## molybdenum in Im-3m, ordered alloy formed by replacing 1 out of every 16 Mo atoms with Al, Mo15Al (Pm-3m), neutral cell, [100] uniaxial tension with lateral and shear stresses relaxed
r²SCAN results
transverse strain (along [010], at 1% tensile strain): -0.3 %
transverse strain (along [010], at 2.5% tensile strain): -0.7 %
transverse strain (along [010], at 5% tensile strain): -1.3 %
transverse strain (along [010], at 7.5% tensile strain): -2.0 %
transverse strain (along [010], at 10% tensile strain): -2.7 %
transverse strain (along [010], at 12.5% tensile strain): -3.5 %